In₄SeS₄ (#8), start: r²SCAN by G0W0 from r2SCAN -> minimum direct band gap Eg (G0W0 on r2SCAN) 1.92 eV, energy of the minimum direct gap above Eg in r²SCAN-based G₀W₀ 0.48 eV
B4AsP3 (P3m1), start: r²SCAN by G0W0 from r2SCAN -> minimum direct band gap Eg (G0W0 on r2SCAN) 3.58 eV, energy of the minimum direct gap above Eg in r²SCAN-based G₀W₀ 1.76 eV
SrY₂Ga₂O₅S₂ (#139), start: r²SCAN by G0W0 from r2SCAN -> minimum direct band gap Eg (G0W0 on r2SCAN) 4.13 eV, energy of the minimum direct gap above Eg in r²SCAN-based G₀W₀ 0.00 eV
calcite-type InBO3 (R-3c), start: r²SCAN by G0W0 from r2SCAN -> minimum direct band gap Eg (G0W0 on r2SCAN) 6.04 eV, energy of the minimum direct gap above Eg in r²SCAN-based G₀W₀ 0.49 eV
Ca₂BiI (#166), start: r²SCAN by G0W0 from r2SCAN -> minimum direct band gap Eg (G0W0 on r2SCAN) 1.98 eV, energy of the minimum direct gap above Eg in r²SCAN-based G₀W₀ 0.00 eV
Li₅ScS₄ (#59), start: r²SCAN by G0W0 from r2SCAN -> minimum direct band gap Eg (G0W0 on r2SCAN) 5.62 eV, energy of the minimum direct gap above Eg in r²SCAN-based G₀W₀ 0.21 eV
NaCdP (Pnma) by G0W0 from r2SCAN -> minimum direct band gap Eg (G0W0 on r2SCAN) 0.90 eV, energy of the minimum direct gap above Eg in r²SCAN-based G₀W₀ 0.00 eV
Th7Sc3Pt7Au3Pb7Sn3 (R3m), start: r²SCAN by G0W0 from r2SCAN -> minimum direct band gap Eg (G0W0 on r2SCAN) 0.60 eV, energy of the minimum direct gap above Eg in r²SCAN-based G₀W₀ 0.09 eV
Li₂MgHfZrN₄ (#13), start: r²SCAN by G0W0 from r2SCAN -> minimum direct band gap Eg (G0W0 on r2SCAN) 2.72 eV, energy of the minimum direct gap above Eg in r²SCAN-based G₀W₀ 0.13 eV
B₁₀O₉N₄ (#174), start: r²SCAN by G0W0 from r2SCAN -> minimum direct band gap Eg (G0W0 on r2SCAN) 7.20 eV, energy of the minimum direct gap above Eg in r²SCAN-based G₀W₀ 0.00 eV
TlAuS2 (P4/mbm), start: r²SCAN by G0W0 from r2SCAN -> minimum direct band gap Eg (G0W0 on r2SCAN) 1.53 eV, energy of the minimum direct gap above Eg in r²SCAN-based G₀W₀ 0.55 eV
RbMgBi (#129), start: r²SCAN by G0W0 from r2SCAN -> minimum direct band gap Eg (G0W0 on r2SCAN) 1.27 eV, energy of the minimum direct gap above Eg in r²SCAN-based G₀W₀ 0.05 eV
Cd2TeSe (R3m), start: r²SCAN by G0W0 from r2SCAN -> minimum direct band gap Eg (G0W0 on r2SCAN) 1.30 eV, energy of the minimum direct gap above Eg in r²SCAN-based G₀W₀ 0.00 eV
CdS₂ (#58), start: r²SCAN by G0W0 from r2SCAN -> minimum direct band gap Eg (G0W0 on r2SCAN) 2.30 eV, energy of the minimum direct gap above Eg in r²SCAN-based G₀W₀ 0.36 eV
KYTe₂ (#166), start: r²SCAN by G0W0 from r2SCAN -> minimum direct band gap Eg (G0W0 on r2SCAN) 3.66 eV, energy of the minimum direct gap above Eg in r²SCAN-based G₀W₀ 1.02 eV
OsAsP (Pmn21), start: r²SCAN by G0W0 from r2SCAN -> minimum direct band gap Eg (G0W0 on r2SCAN) 1.41 eV, energy of the minimum direct gap above Eg in r²SCAN-based G₀W₀ 0.32 eV
InGa2P3 (Cc), start: r²SCAN by G0W0 from r2SCAN -> minimum direct band gap Eg (G0W0 on r2SCAN) 2.24 eV, energy of the minimum direct gap above Eg in r²SCAN-based G₀W₀ 0.00 eV
ordered Sn₀.₁₂₅Si₀.₈₇₅ (#186), start: r²SCAN by G0W0 from r2SCAN -> minimum direct band gap Eg (G0W0 on r2SCAN) 0.70 eV, energy of the minimum direct gap above Eg in r²SCAN-based G₀W₀ 0.00 eV
defect chalcopyrite CdGa2S4 (I-4) by G0W0 from r2SCAN -> minimum direct band gap Eg (G0W0 on r2SCAN) 3.78 eV, energy of the minimum direct gap above Eg in r²SCAN-based G₀W₀ 0.00 eV; vs experiment: smallest direct gap 3.25 eV (thiogallate, 300 K, forbidden transition, optical)
magnesium dodecahydro-closo-dodecaborate (MgB₁₂H₁₂) (#148), start: r²SCAN by G0W0 from r2SCAN -> minimum direct band gap Eg (G0W0 on r2SCAN) 7.56 eV, energy of the minimum direct gap above Eg in r²SCAN-based G₀W₀ 0.00 eV
Zn3W3O8 (R3m), start: r²SCAN by G0W0 from r2SCAN -> minimum direct band gap Eg (G0W0 on r2SCAN) 2.10 eV, energy of the minimum direct gap above Eg in r²SCAN-based G₀W₀ 0.15 eV
K₃YIr₂Te₆ (#12), start: r²SCAN by G0W0 from r2SCAN -> minimum direct band gap Eg (G0W0 on r2SCAN) 1.78 eV, energy of the minimum direct gap above Eg in r²SCAN-based G₀W₀ 0.11 eV
Be₃TeSe₂ (#36), start: r²SCAN by G0W0 from r2SCAN -> minimum direct band gap Eg (G0W0 on r2SCAN) 4.25 eV, energy of the minimum direct gap above Eg in r²SCAN-based G₀W₀ 0.00 eV
LiP₃H₂ (#9), start: r²SCAN by G0W0 from r2SCAN -> minimum direct band gap Eg (G0W0 on r2SCAN) 3.62 eV, energy of the minimum direct gap above Eg in r²SCAN-based G₀W₀ 0.20 eV